Simulation summary

With HSE06 hybrid DFT, we obtain for YAM (Y4Al2O9) a calculated band gap of 6.0 eV.
Calculations on Ba2Cu3O5 (Immm) with r2SCAN meta-GGA yield a calculated band gap of 0.0 eV.
Calculations on Zr2Ti2BiSb (zirconium titanium bismuth antimonide) (I4mm, tetragonal) with r2SCAN meta-GGA yield a calculated band gap of 0.0 eV.
Calculations on Ho2RuB6 (holmium ruthenium boride) (Pbam, orthorhombic) with r2SCAN meta-GGA (remark: 4f levels left out) yield a calculated band gap of 0.0 eV.
Calculations on EuVO2(SeO3)2 (P-1) with HSE06 hybrid DFT yield a calculated band gap of 2.5 eV.
With HSE06 hybrid DFT, we obtain for CaSn3Br8 (R-3m) a calculated band gap of 3.0 eV.
With r2SCAN meta-GGA, we obtain for the Ca-Zn compound Ca3Zn8 (Immm, orthorhombic) a calculated band gap of 0.0 eV.
Calculations on Mg3IrAl3Si2 (magnesium iridium aluminum silicide) (P-62m, hexagonal) with r2SCAN meta-GGA yield a calculated band gap of 0.0 eV.